Calculated properties

| crystal | system | functional | remark | ¹⁷O NMR quadrupolar coupling parameter C_Q [MHz] |
|---|---|---|---|---|
| low-density amorphous InGaZnO4 (5.24 g/cm³) | O atom (bonded to 2 Ga and 1 Zn; to 1 In, 1 Ga and 1 Zn without the defect; 3.00 Å from the defect) at interstitial H (charge -1; as a hydroxyl; nearest metals Zn at 2.6 Å, In at 2.7 Å, In at 2.7 Å, Ga at 3.0 Å and Ga at 3.3 Å) | HSE06 on r2SCAN geometries | such values missed their lab check; a learned potential made the glass; metals trap two of the electrons, and in HSE06 such forms are almost never as stable as charge +1; includes a lasting rearrangement of the glass | 6.35 |